First-principles data

Q: What does r2SCAN+rVV10 give for the reaction Ru(tmm)(CO)3 → Ru(tmm)(CO)2* + CO* (Ru(tmm)(CO)3 = tricarbonyl(trimethylenemethane)ruthenium) at a full inhibitor layer of ethanol (bound by EtOH → C2H5O* + ½ H2; 4.2 per nm²) on clean Pt(111) (1.67 nm² surface unit cell) (remark: not checked against measurements; the reference layer relaxed to a lower form)?
A: The reaction energy before product desorption, relative to the separated reactants is -0.71 eV.

Task: estimate the HSE06 on r2SCAN geometries result for an In atom (bonded to 6 O; 2.69 Å from the defect) at interstitial H (charge +1; as a hydroxyl; nearest metals In at 2.7 Å, In at 2.8 Å, In at 2.9 Å, In at 2.9 Å and In at 3.0 Å) in In-Ga-Zn oxide (amorphous, 2:3:1 metal atomic ratio) (remark: such values missed their lab check, which had only other elements; a learned potential made the glass).
Answer: ¹¹⁵In quadrupolar coupling constant C_Q -158 MHz